First-principles data

We ran HISS on an O vacancy with added N near the interface of amorphous SiO2 on amorphous InGaZnO4 (0.8 Å into the amorphous InGaZnO4 from interface 1) (remark: one site in one model; a metastable level in HSE06; the same calculation in HSE06 missed its lab check) and found that its (+1/0) charge transition level above the a-InGaZnO4 VBM is 2.10 eV.